Simulation summary

We ran PET-OMAD-S (machine-learned potential) on AuPbY2 (No. 11) and found that its E_f is -0.74 eV/atom.